First-principles data

* Mg$_2$NiO$_3$ in No. 71: TM (remark: doubtful: it includes the strain energy of another functional's geometry) formation enthalpy -2.2 eV atom⁻¹
* Ge$_2$SiC in No. 166, at 2 GPa: r2SCAN+rVV10 cell volume per atom 17 Å3/atom
* Fe8Co4GaGe3 in P-43m: DFT (PBEsol) bulk modulus B$_0$ 222 GPa
* As$_2$SnTeSe$_4$ in No. 1, on the lattice of Sb2SnTeSe4: DFT (PBEsol) mean nearest-neighbour (NN) spacing 2.485 Å, ⟨d$_{NN}$⟩ (As site, 3-fold coordination) 2.515 Å